First-principles data

Within r2SCAN, Li on Zn's site in wurtzite ZnO in P63mc (charge -1) is found to have an average net Bader charge of 4 oxygen atoms at a distance of 2.0 Å from the defect centre of -1.29 e, an average net Bader charge of 2 zinc atoms at a distance of 3.1 Å from the defect centre of 1.27 e and an average net Bader charge of 10 zinc atoms at a distance of 3.2 Å from the defect centre of 1.27 e.
The C$_{Si}$–O$_{i}$ pair in α-quartz silica in No. 154 (charge 0, atom: O with 1 C at 1.41 Å and 1 O at 1.46 Å, part of the defect) was studied in r2SCAN, where its net Bader charge on O in the ground state equals -0.61 e and its Δq$_{Bader}$(O) relative to the pristine bulk equals 1.01 e.
Within r2SCAN, the F$_{O}$–H$_{i}$ pair in m-hafnium oxide (O site (3 × Hf, 2.04–2.14 Å), q = 0) is found to have a Q_O (Bader, single atom at r = 3.6 Å from the defect centre) of -1.35 e, a Q_O (Bader, single atom at r = 4.1 Å from the defect centre) of -1.35 e, a Q_O (Bader, single atom at r = 4.4 Å from the defect centre) of -1.34 e, a Q_O (Bader, single atom at r = 4.5 Å from the defect centre) of -1.34 e and a Q_Hf (Bader, single atom at r = 4.7 Å from the defect centre) of 2.65 e.
The Al$_{Zr}$–F$_{O}$ pair in ordered Hf$_{0.5}$Zr$_{0.5}$O$_{2}$ in No. 7 (polar orthorhombic, layer-by-layer Hf/Zr ordering on (001), defect charge 0, O site (nearest neighbors: 2 Zr at 2.04–2.16 Å, 1 Hf at 2.13 Å)) was studied in r2SCAN, where its Q_O (Bader, single atom at r = 2.0 Å from the defect centre) equals -1.39 e, its Q_O (Bader, single atom at r = 2.2 Å from the defect centre) equals -1.41 e, its Q_O (Bader, single atom at r = 2.3 Å from the defect centre) equals -1.42 e, its Q_O (Bader, single atom at r = 2.5 Å from the defect centre) equals -1.42 e, its Q_O (Bader, single atom at r = 2.7 Å from the defect centre) equals -1.27 e and its partial charge q from Bader analysis of one O atom 2.9 Å away from the defect center, the lower in signed value of 2 types there equals -1.41 e.
A surface O atom (bonded to 2 Al, and to Mo of the adsorbate; 0.1 Å below the adsorbate-free surface's top heavy atom) beside the adsorbed product of the step MoF6 → MoF5* + F* on clean α-Al$_{2}$O$_{3}$(0001) (adsorbed at an areal density of 0.73/nm²) was studied in r²SCAN on r²SCAN+rVV10 geometries (remark: the product may have lower forms; less sure, as electrons probably drifted into a level that the hole pulls down), where its O Bader charge (core-hole state, incl. hole charge) equals -0.77 e.
The F$_{O}$–Si$_{Zr}$ pair in monoclinic zirconia in No. 14 (O site (3 × Zr, 2.05–2.16 Å), q = +1) was studied in r2SCAN, where its Q_O (Bader, single atom at r = 1.9 Å from the defect centre) equals -1.41 e, its Q_O (Bader, single atom at r = 2.0 Å from the defect centre) equals -1.45 e, its Q_O (Bader, single atom at r = 2.1 Å from the defect centre) equals -1.46 e, its Q_O (Bader, single atom at r = 2.3 Å from the defect centre) equals -1.47 e, its Q_O (Bader, single atom at r = 2.6 Å from the defect centre) equals -1.28 e and its Q_O (Bader, single atom at r = 3.0 Å from the defect centre) equals -1.49 e.
A Na$_{In}$ center in bixbyite indium oxide (In site (6 × O, 2.13–2.23 Å), q = 0) was studied in r2SCAN, where its 2-atom average QTAIM charge for the lower-valued of 2 kinds of O site 2.2 Å from the defect centre equals -1.29 e, its q$_{Bader}$(O) at 2.2 Å from the defect centre (mean of 2 atoms, higher-valued of 2 distinct sets there) equals -0.73 e, its average net Bader charge of 2 oxygen atoms at a distance of 2.3 Å from the defect centre equals -1.29 e, its average net Bader charge of 4 indium atoms at a distance of 3.2 Å from the defect centre equals 1.94 e, its average net Bader charge of 2 indium atoms at a distance of 3.4 Å from the defect centre equals 1.88 e and its average net Bader charge of 2 oxygen atoms at a distance of 3.7 Å from the defect centre equals -1.29 e.
Within r²SCAN on r²SCAN+rVV10 geometries, an O atom (bonded to H and C, and to Ga of the surface; donating an H bond to O) of intact adsorbed MeOH on amorphous InGaZnO4 with 6.9 OH per nm² (coverage 0.86 per nm²) (remark: one small patch, and a learned potential made the glass; the surface is metastable, as it has a lower form; at best metastable, as a reacted form is lower) is found to have an O Bader charge (ground state) of -1.27 e, an O Bader charge (core-hole state, incl. hole charge) of -0.95 e and a core-hole-induced increase in the adsorbate's Bader electron count (overestimates CT) of 0.19.